Calculated properties

Si-terminated C54-TiSi$_{2}$(111) with an adlayer of SiF, surface cell area 1.36 nm²; r2SCAN+rVV10//rev-vdW-DF2 (remark: not checked against measurements; the surface itself rearranges; at best metastable in rev-vdW-DF2; lies above a mixture of thinner and denser layers in rev-vdW-DF2; may be far too high, as forms that rebuild the surface were set aside); average formation energy ΔE$_{form}$ per adsorbed species at 4.4 adsorbates/nm², with gaseous HF, SiH$_{4}$ and H$_{2}$ as references -1.40 eV
reaction Ta(N(CH3)2)3N* → Ta(N(CH3)2)2N* + N(CH3)2* on N-terminated ε-TaN(10-11); harmonic transition-state theory on r2SCAN+rVV10//rev-vdW-DF2 (remark: the same calculation in rev-vdW-DF2 missed its lab check on barriers); log10 of the rate constant of the forward reaction in s⁻¹ at 200 °C 8.3; log10 of the rate constant of the forward reaction in s⁻¹ at 300 °C 8.9; log10 of the rate constant of the forward reaction in s⁻¹ at 400 °C 9.4; log10 k$_{b}$ (s⁻¹ per site, unit coverages) at 300 °C -0.4
the aqueous cleavage of the Si-Si bond of SiH(OH)-Si on an edge of a ten-atom cage cut from silicon and capped with H, as on a (100) face (a cluster model of silicon) by OH⁻, 3 further explicit waters, etchant at 1 mol/L, associative path; ωB97M-V/C-PCM//B3LYP-D4 (remark: this method missed its lab check); Gibbs free energy of the reactant complex relative to the separated reactants at 25 °C -21.1 kJ/mol; activation free energy ΔG‡ from the isolated reactants to TS1 at 25 °C (H transfer with formation of the Si-O bond) 35.4 kJ/mol; ΔG(INT1, adduct) at 25 °C relative to separated reactants -4.1 kJ/mol; G(TS2) − G(separated reactants) for the Si–Si bond-breaking step at 25 °C 15.3 kJ/mol; free energy of intermediate 2, with the bond cleaved and a new group on the centre, relative to the isolated reactants at 25 °C -32.6 kJ/mol; ΔG(separated reactants → H-transfer TS3) at 25 °C -13.8 kJ/mol
P21/c Hf$_{0.5}$Zr$_{0.5}$O$_{2}$ co-doped with 3.12% Al and 3.12% Y on the cation sublattice, charge-compensated by vacancies on 1.56% of O sites, unstressed, disorder represented by a single Hf$_{15}$Zr$_{15}$AlYO$_{63}$ quasirandom cell; LDA; mean strain-clamped static permittivity, electronic plus ionic 18.5; smallest principal component of the clamped static dielectric tensor 15.5; intermediate principal low-frequency dielectric constant at constant strain, ionic plus electronic 19.4; largest eigenvalue of the static dielectric tensor at fixed strain 20.5
an interstitial O2 molecule in amorphous In-Ga-Zn oxide (In:Ga:Zn = 4:1:1), at a site beside a void where it rests at charge 0 as a triplet O2 molecule, with O bonded to no metal, and O bonded to In at 2.48 Å, Fermi level at the conduction band minimum, against O2 gas; r²SCAN (remark: a learned potential made the glass; not checked against measurements, and a related check on crystals missed; without dispersion; one site in one model); E$_{f}$ (q = 0) 0.98 eV
phosphosilicate glass (PSG) with P:Si = 1:8 (Si$_{32}$P$_{4}$O$_{74}$ model), reaction Si-O + H2 → Si-H + H-O of one molecule with one Si-O bond, breaking one 1.63 Å bond, chosen for its low saddle-point energy, between an attacked Si with 4 O ligands and a leaving O linking 2 Si at an angle of 127°; r2SCAN+rVV10 (remark: barely checked against measurements; the glass is a bond-switching model; probably about 0.2 eV too low, to judge by coupled cluster on molecules); E(TS) − E(free molecule) − E(empty glass) 2.01 eV; reaction barrier measured from the molecule's most stable state beside the bond 2.12 eV
the gas-phase reaction AlF2Cl → AlFCl + F; a collision-limit estimate on CCSD(T)//PBE0-D3(BJ) (remark: not checked against measurements); upper-bound log10 k(p→∞) at 200 °C, with k in s⁻¹ -53.9; upper-bound log10 k(p→∞) at 300 °C, with k in s⁻¹ -41.4; upper-bound log10 k(p→∞) at 400 °C, with k in s⁻¹ -32.7
rearranged form of amorphous Si3N4 with F and NH, one impact of a neutral 25 eV Ar atom, incident along the normal, on a line that passes 0.33 Å from H 1.0 Å below the top and 0.78 Å from N 1.8 Å below the top, slab at 0 K, depths below the host's highest atom, negative above it; r2SCAN molecular dynamics (remark: the total energy wasn't well conserved; one trajectory, not a mean; a learned potential made the glass); ΔPE at 37.5 fs 11.12 eV; ΔPE at 49.7 fs 8.96 eV; ΔPE at 82 fs 15.14 eV; ΔPE at 161.3 fs 11.17 eV; ΔPE at 227.8 fs 8.49 eV; ΔPE at 271.7 fs 7.25 eV
c-BN, Zn on B's site; HSE06 (remark: this charge state isn't settled); distance between Zn and its nearest neighbor N in the +1 charge state 1.80 Å; off-center distance of the Zn dopant, charge state +1 0.03 Å; distance between Zn and its nearest neighbor N in the -1 charge state 1.81 Å; off-center distance of the Zn dopant, charge state -1 0.00 Å
H solute at the Σ5 (310)[001] STGB in bcc Mo, interstitial site, solute coverage 1.27 atoms/nm²; LAK + Landauer transport (remark: the same calculation in r2SCAN missed its lab check on pure metals' clean boundaries); RA_doped − RA_clean 0.027 fΩ m²; RA 0.730 fΩ m²; average probability of electron reflection 46.3 %; Landauer conductance per unit area 0.6351 ×10¹⁵ S/m²
In-Zn-O in the amorphous phase (In:Zn at. ratio 1:2), Zn atom (bonded to 4 O; 3.03 Å from the defect) at an O vacancy (charge +2; the missing O was bonded to 4 In; nearest metals In at 2.4 Å, In at 2.4 Å, In at 2.5 Å, In at 2.7 Å and Zn at 3.0 Å); r²SCAN (remark: not checked against measurements; a learned potential made the glass; the structure isn't a minimum in HSE06; without the cell's charged background, about 0.2 eV higher per unit of positive charge; with the core hole its sign may differ); Zn 1s XPS binding energy shift (initial-state approximation) referenced to the mean of all Zn sites in the defect-free film -0.21 eV; Zn 1s BE shift (initial state only, same atom, defective minus pristine) -0.01 eV
amorphous phase of In-Ga-Zn-O with 3:1:1 cation stoichiometry, In atom (bonded to 5 O; 3.83 Å from the defect) at an O vacancy (charge 0; the missing O was bonded to 3 In and 1 Ga; nearest metals In at 2.1 Å, In at 2.1 Å, Ga at 2.2 Å, In at 2.4 Å and In at 2.6 Å); r²SCAN (remark: not checked against measurements; a learned potential made the glass; it may ionize in a larger cell; with the core hole its sign may differ); In 1s XPS binding energy shift (initial-state approximation) referenced to the mean of all In sites in the defect-free film 0.25 eV; In 1s BE shift (initial state only, same atom, defective minus pristine) 0.16 eV
wurtzite AlN co-doped with Ca (16.7% of cation sites) and Ta (8.33% of cation sites), stress-free, single Al$_{36}$Ca$_{8}$Ta$_{4}$N$_{48}$ special quasirandom structure, collective polarization reversal through the hexagonal-BN-like intermediate; LDA (remark: the same calculation in r2SCAN+rVV10 missed its lab check; real films switch at far lower fields); intrinsic coercive field from the maximum slope of the switching path, forward 20.5 MV/cm; theoretical intrinsic coercivity from the steepest slope of the polarization-reversal path, backward 18.0 MV/cm
Y-doped wurtzite AlN with Y on 8.33% of cation sites, unstressed, disorder represented by a single Al$_{44}$Y$_{4}$N$_{48}$ quasirandom cell; r2SCAN+rVV10 (remark: not checked against measurements); a-axis lattice parameter 3.166 Å; c-axis lattice parameter 5.020 Å
Ge(001) substrate with a SiO$_{2}$ overlayer, interface number 1; HSE06 (remark: one small model of the interface; this method missed its lab check); height of the Ge valence band maximum above that of amorphous SiO$_{2}$ 3.38 eV; conduction band offset, E$_{C}$(a-SiO$_{2}$) − E$_{C}$(Ge) 3.42 eV
Ti(CH$_{2}$)* → Ti* + CH$_{2}$* on the N/Ti-terminated (100) surface of TiN; harmonic transition-state theory on optB88-vdW//rev-vdW-DF2 (remark: the same calculation in rev-vdW-DF2 missed its lab check on barriers); log10 of the rate constant of the forward reaction in s⁻¹ at 200 °C -9.1; log10 of the rate constant of the forward reaction in s⁻¹ at 300 °C -5.5; log10 of the rate constant of the forward reaction in s⁻¹ at 400 °C -3.0; log10 k$_{b}$ (s⁻¹ per site, unit coverages) at 300 °C 10.7
third transition state in the aqueous cleavage of the Si-N bond of Si(NHSiH3)2(NH2)-NHSiH3 (a cluster model of silicon nitride) by water, 3 further explicit waters, in pure water, associative path; at this point: Si-N breaks; ωB97M-V/SMD//B3LYP-D4; Wiberg bond index of the Si–N bond to the leaving group 0.21; IAO charge on the central Si atom 1.74 e; net atomic charge of the leaving N from IAO population analysis -0.96 e
amorphous InGaZnO4 (cooled at 3 K/ps), Ga atom (bonded to 4 O; to 5 O without the defect; 3.43 Å from the defect) at an O vacancy holding one H (charge +1; as H on metal; the missing O was bonded to 1 In, 1 Ga and 1 Zn; nearest metals In at 1.7 Å, Ga at 2.1 Å, Zn at 2.2 Å, Zn at 2.8 Å and Ga at 3.0 Å); HSE06 on r2SCAN geometries (remark: such values missed their lab check; a learned potential made the glass); ⁷¹Ga C_Q -11.1 MHz
H at an interstitial site in amorphous In-Ga-Zn oxide (In:Ga:Zn = 2:1:1 at. ratio), 171-atom supercell, sample 2; DD-PBE0 + transition-state theory with r2SCAN prefactors (remark: a learned potential made the glass; the activation energy is too high, to judge by measurements); lg(D / cm² s⁻¹) at 100 °C for q = +1 -17.5; lg(D / cm² s⁻¹) at 200 °C for q = +1 -14.2; lg(D / cm² s⁻¹) at 300 °C for q = +1 -12.0; lg(D / cm² s⁻¹) at 400 °C for q = +1 -10.5
an isolated pair of neutral H and Ar atoms, lowest electronic state found, head-on collision, by centre-of-mass energy; scalar-relativistic ωB97M-V (remark: not checked against measurements); turning-point distance for a collision energy of 1000 eV 0.1261 Å; turning-point distance for a collision energy of 3000 eV 0.0591 Å
the reaction cyclo[C(CH2CH3)CH2CH2CH2CH2]* → cyclo[C(CH2CH3)CH2CH2CH2CH]* + H* on Ir(111); rev-vdW-DF2; stretched C-H bond length in the TS geometry (bond breaking) 1.41 Å; ν$_{imag}$ of the transition state (magnitude, slab frozen) 542 cm-1; Q$_{ads}$^TS (Bader, net) 0.04 e; ZPE(TS) − ZPE(reactant state) -0.12 eV
unmodified WO$_{3}$(001) in the monoclinic phase, ordered monolayer of the carboxylic acid C19H38O2 (R-COOH → RCOO* + H*, R = octadecyl, H* on a surface anion); rev-vdW-DF2 (remark: this kind of calculation missed its lab check; at one density or more, protons moved, so the layer isn't quite the equation's product); surface coverage giving the lowest energy per molecule, out of 1.84 and 3.69 3.69 molecules/nm²
hydroxylated m-ZrO$_{2}$(-111) with 4.5 × 10¹⁴ bridging OH/cm², reaction O-H* + MoO2Cl2 → O-MoO2Cl* + HCl at a full inhibitor layer of (dimethylamino)trimethylsilane (bound by SiMe3(NMe2) + H* → SiC3H9* + C2H7N; 3.0 per nm²), 1.33 nm² supercell; ωB97M-V//r2SCAN+rVV10 (remark: not checked against measurements; from a constrained structure, not a true saddle; the top may be a constrained point on the way into the layer); E$_{TS}$ relative to the separated reactants 0.83 eV; change in transition-state energy on inhibition, inhibited minus uninhibited, most favourable site on each surface 2.98 eV
gas-phase dissociative ionization e⁻ + ZnEt(NCO) → ZnEt⁺ + NCO + 2 e⁻; B2GP-PLYP-D3(BJ)//ωB97X-D3(BJ) (remark: not checked against measurements); thermodynamic threshold (T = 0 K) 11.59 eV
SiH$_{4}$ on clean monoclinic HfO$_{2}$(001), molecular adsorption, coverage 0.95 nm⁻²; HSE06-D3//r2SCAN+rVV10 (remark: not checked against measurements; the surface is metastable, as it has a lower form; at best metastable, as a reacted form is lower in r2SCAN+rVV10; a bond of the surface opens); adsorption energy, negative when adsorption is favourable -1.75 eV
gas-phase dissociative electron attachment e⁻ + InH2(OMe) → InH(OMe)⁻ + H; ωB97M-V//ωB97X-D3(BJ) (remark: not checked against measurements); thermodynamic threshold (T = 0 K) 1.14 eV
Nb$_{3}$SnS$_{6}$ (space group P6$_{3}$22), DFT-r2SCAN optimised crystal structure; HSE06 + Boltzmann transport with a constant mean free path (remark: the same calculation in r2SCAN missed its lab check; so anisotropic that a polycrystal's value can lie far from the mean); weak-field ordinary Hall coefficient at 295 K with the magnetic field along the a axis 8.52 ×10⁻¹⁰ m³/C; ordinary weak-field Hall coefficient at 295 K with the field along the c axis (negative for electron-like carriers) 15.6 ×10⁻¹⁰ m³/C; 295 K ordinary Hall coeff. (low field, avg. over directions, − for electrons, + for holes) 10.9 ×10⁻¹⁰ m³/C
aqueous cleavage of the Si-O bond of Si(OH)3-OC2H5 (a cluster model of deposited SiO2) by HF2⁻, 3 additional explicit water molecules, 1 M etchant, associative mechanism; LC-ωPBE-D3(BJ)/SMD//B3LYP-D4 (remark: this method missed its lab check); Gibbs free energy of the reactant complex relative to the separated reactants at 25 °C 14.5 kJ/mol; activation free energy ΔG‡ from the isolated reactants to TS1 at 25 °C (H transfer with formation of the Si-F bond) 54.0 kJ/mol; ΔG(INT1, adduct) at 25 °C relative to separated reactants 38.5 kJ/mol; Gibbs energy ΔG at 25 °C of transition state 2 (2 hydrogen transfers) referenced to infinitely separated reactants 51.6 kJ/mol; second-intermediate free energy referenced to the free reactants (adduct, 25 °C) 33.7 kJ/mol; ΔG of the product complex vs. separated reactants (25 °C) 3.7 kJ/mol
reaction Mo(CH3C(CH2)(CH3)N)* → Mo* + CH3C(CH2)(CH3)N* on Mo/N-terminated β-Mo2N(001); rev-vdW-DF2 (remark: this method missed its lab check; the barrier may be too low, as DFT didn't follow the whole path); activation energy from the adsorbed reactant 1.02 eV
isolated system of one neutral titanium atom and one neutral cesium atom, sign convention: + for a positive Cs end, state: lowest found; scalar-relativistic r2SCAN; μ at 2.2 Å separation 4.87 D; μ at 2.4 Å separation 6.21 D; μ at 2.6 Å separation 6.83 D; μ at 2.8 Å separation 7.17 D
a-SiO$_{2}$ slab with 4.1 surface OH per nm², aniline adsorbed, at a gas pressure of 10 Pa, in a 1.45 nm² simulation cell; transition-state theory on r2SCAN+rVV10 (remark: not checked against measurements; one patch of a glass that a learned potential made; the slab has a lower form); log10 of the equilibrium fractional coverage of the molecular (non-dissociated) precursor state at 250 °C, ignoring its reactions -3.1
gaseous TiPhCl3⁺, doublet, cation of: trichloro(phenyl)titanium; ωB97X-D3(BJ); Hirshfeld charge on Ti 0.48 e; Hirshfeld charge on the phenyl ligand 0.63 e; Hirshfeld net atomic charge on each chlorine -0.04 e; net Hirshfeld spin population at the Ti site 0.04; Hirshfeld spin population on the phenyl ligand 0.92; Hirshfeld spin density on each chlorine atom 0.03